Calculated properties

Formula & Case & Method & Remark & Change in ideal tensile strength (ITS) with respect to the undoped grain boundary [%] \\
\hline
substitutional Ni at the Σ5(210)[001] symmetric tilt grain boundary in fcc Cu & uniaxial tensile strain along the GB normal at 0 K with fixed transverse dimensions, one nickel atom per 0.14 nm² of GB, bicrystal of 30 sites, 3.6 Å wide at its narrowest, 12 Å between GBs & r2SCAN & not checked against measurements; the boundary hardly binds this guest, so it's unlikely to reach this coverage; too small to tell from the scatter between runs & -0.8 \\